an isolated pair of neutral Ge and Br atoms, lowest electronic state found, classical scattering by the repulsive part of the potential, by centre-of-mass energy
functional: scalar-relativistic PBE0
remark: not checked against measurements
momentum-transfer cross section at 100 eV: 4.09 Å²
momentum-transfer cross section at 300 eV: 2.50 Å²
momentum-transfer cross section at 1000 eV: 1.39 Å²
momentum-transfer cross section at 3000 eV: 0.722 Å²

the gas-phase dissociative ionization e⁻ + PF2 → PF + F⁺ + 2 e⁻
functional: ωB97M-V//ωB97X-D3(BJ)
remark: not checked against measurements
thermodynamic threshold energy at 0 K: 22.63 eV

Σ13[-111](431) symmetrical tilt grain boundary in body-centered cubic iron
functional: RPBE
remark: not checked against measurements; the boundary has opposed moments; the cleaved cell has opposed moments
work of separation: 3.28 J/m²

GaN with 12.5% cation-site Si doping compensated by 4.17% cation-site vacancies in the layered-hexagonal (h-BN-type) phase, layers held planar, stress-free, Ga40Si6N48 SQS supercell, one configuration
functional: r²SCAN+rVV10
V/N_cation: 21.59 Å3
c/a axial ratio: 1.446